| formula | symmetry | system | experiment | functional | work function Φ [eV] |
|---|---|---|---|---|---|
| lithium tantalum nitride Li$_{2}$Ta$_{3}$N$_{5}$ | C2/m, No. 12 | (102) slab | - | r2SCAN meta-GGA | 2.97 |
| Ti-Nb-Al compound Ti$_{2}$NbAl | Cmcm, No. 63 | (041) slab | - | r2SCAN meta-GGA | 3.89 |
| Li-Ni-Ga compound Li$_{3}$Ni$_{4}$Ga$_{2}$ | P$\bar{3}$m1, No. 164 | (0001) slab, spin-unpolarized | - | r2SCAN meta-GGA | 2.62 |
| Ti-Pt compound Ti$_{3}$Pt | Pm$\bar{3}$n, No. 223 | (111) slab | - | r2SCAN meta-GGA | 3.59 |
| Sr-Rh-Sn compound Sr$_{2}$Rh$_{3}$Sn | R$\bar{3}$m, No. 166 | (01$\bar{1}$2) slab | - | r2SCAN meta-GGA | 3.18 |
| CsCl-type HoCd (210) | - | - | - | r2SCAN meta-GGA | 3.48 |
| strontium zinc germanide SrZnGe$_{2}$ | Cmcm, No. 63 | (001) slab | - | r2SCAN meta-GGA | 3.61 |
| face-centered cubic lanthanum (100) | - | - | La (P63/mmc): work function 3.3 eV (value at 0 K) | r²SCAN+rVV10 | 2.84 |
| Zr2AuSb3 | P-4m2 | (112) surface | - | r2SCAN meta-GGA | 4.42 |
| Y-Rh-Cd compound YRhCd$_{2}$ | Cmcm, No. 63 | (001) slab | - | r2SCAN meta-GGA | 3.76 |
| Zr2Co2Zn | P4/mbm | (211) surface | - | r2SCAN meta-GGA | 3.97 |
| titanium cobalt nitride Ti$_{4}$CoN$_{2}$ | C2/m, No. 12 | (101) slab | - | r²SCAN+rVV10 | 3.41 |
| L12 MnPt3 | Pm-3m | (221) surface | - | r2SCAN meta-GGA | 4.92 |
| Y-Pt-Al compound YPt$_{2}$Al | P6$_{3}$/mmc, No. 194 | (10$\bar{1}$6) slab | - | r2SCAN meta-GGA | 3.60 |
| Ta3Ga2N | P4132 | (210) surface | - | r2SCAN meta-GGA | 4.11 |
| La-Ni-Ga compound La$_{3}$Ni$_{3}$Ga | Cmcm, No. 63 | (010) slab, spin-unpolarized | - | r2SCAN meta-GGA | 2.09 |